Simulation summary

AMSET without the carriers' screening of phonons (r2SCAN's bands fitted to HSE06's, with spin-orbit coupling) run on InSe3 [P1] finished: n-type carrier mobility at 600 K computed with AMSET = 33 cm²/Vs, maximum n-type power factor at 600 K (AMSET) = 7.1 μW/(cm K²), Seebeck coefficient calculated with AMSET at 600 K and an electron concentration of 10¹⁹ cm⁻³ = -304 μV/K, maximum figure of merit zT under electron doping at 600 K using an assumed lattice thermal conductivity = 0.33, μe (AMSET, 600 K, second-best axis) = 25 cm²/Vs, Fröhlich scattering rate for electrons in the pristine material at 600 K = 138.1 per ps
AMSET without the carriers' screening of phonons (r2SCAN's bands fitted to HSE06's, with spin-orbit coupling) run on defect chalcopyrite HgIn2Te4 finished: n-type carrier mobility at 600 K computed with AMSET = 221 cm²/Vs, Seebeck coefficient calculated with AMSET at 600 K and an electron concentration of 10¹⁹ cm⁻³ = -153 μV/K, μe (AMSET, 600 K, second-best axis) = 245 cm²/Vs, Fröhlich scattering rate for electrons in the pristine material at 600 K = 56.5 per ps, relative contribution of polar optical phonons to electron scattering in the pure crystal at 600 K = 95 %, electron conductivity σn at 600 K (10¹⁹ electrons/cm³, AMSET) = 244 S/cm